Formula	Symmetry	System	Functional	Mean in-plane stress σ∥ (positive = tensile) [GPa]
rhombohedral Ba3Cr2O8	R-3m	ε_biax = +2.25% in the (10-10) plane, all other strains zero	r2SCAN meta-GGA	3.557
tetragonal LaNd2SnO	P4/mmm	ε_biax = +2% in the (001) plane	HSE06 hybrid DFT	2.628